- In-Ga-Zn oxide (amorphous, 3:2:1 metal atomic ratio), In atom (with a share of the trapped electrons; neighbours O at 2.17, 2.19, 2.26, 2.29 and 2.35 Å; nearest metal In at 2.95 Å; 2.68 Å from the defect) at interstitial H (charge -1; as a hydroxyl; nearest metals Ga at 2.4 Å, Ga at 2.5 Å, Zn at 2.5 Å, In at 2.7 Å and In at 2.7 Å): LAK ΔSCF on r²SCAN geometries (remark: not checked against measurements; a learned potential made the glass; it may ionize in a larger cell; metals trap two of the electrons, and in HSE06 such forms are almost never as stable as charge +1; without the cell's charged background, about 0.2 eV higher per unit of positive charge) In 3d binding energy relative to the average for indium in the defect-free film -0.41 eV
- In-Ga-O in the amorphous phase (In:Ga at. ratio 2:1), In atom (with a share of the trapped electrons; neighbours O at 2.18, 2.20, 2.23 and 2.27 Å; nearest metal Ga at 2.64 Å; 2.55 Å from the defect) at interstitial H (charge -1; as a hydroxyl; nearest metals In at 2.6 Å, In at 2.8 Å, In at 2.8 Å, In at 2.8 Å and Ga at 2.8 Å): HSE06 ΔSCF on r²SCAN geometries (remark: not checked against measurements; a learned potential made the glass; metals trap two of the electrons, and in HSE06 such forms are almost never as stable as charge +1; includes a lasting rearrangement of the glass; without the cell's charged background, about 0.2 eV higher per unit of positive charge) In 3d binding energy relative to the average for indium in the defect-free film 0.10 eV
- In-Ga-Zn oxide (amorphous, 10:1:1 metal atomic ratio), In atom (with a share of the trapped electrons; neighbours O at 2.07, 2.15 and 2.34 Å; H at 2.00 Å; nearest metal In at 2.92 Å; 1.66 Å from the defect) at an O vacancy with one H 2.1 Å away (charge -1; as H on metal; the missing O was bonded to 3 In and 1 Zn; the metals nearest to the vacant site are In at 1.6 Å, In at 1.8 Å, Zn at 2.4 Å, In at 2.8 Å and In at 3.5 Å): r²SCAN ΔSCF (remark: not checked against measurements; a learned potential made the glass; it may ionize in a larger cell; metals trap two of the electrons, and in HSE06 such forms are almost never as stable as charge +1; without the cell's charged background, about 0.2 eV higher per unit of positive charge) In 3d binding energy relative to the average for indium in the defect-free film -0.44 eV
- In-Zn-O in the amorphous phase (In:Zn at. ratio 5:1), In atom (neighbours O at 2.06, 2.13, 2.27 and 2.30 Å; H at 1.82 Å; nearest metal Zn at 3.29 Å; 1.82 Å from the defect) at an O vacancy holding one H (charge -1; as H on metal; the missing O was bonded to 4 In; nearest metals In at 2.0 Å, In at 2.2 Å, In at 2.3 Å, In at 2.4 Å and Zn at 3.3 Å): HSE06 ΔSCF on r²SCAN geometries (remark: not checked against measurements; a learned potential made the glass; it may ionize in a larger cell; metals trap two of the electrons, and in HSE06 such forms are almost never as stable as charge +1; without the cell's charged background, about 0.2 eV higher per unit of positive charge) In 3d binding energy relative to the average for indium in the defect-free film 0.19 eV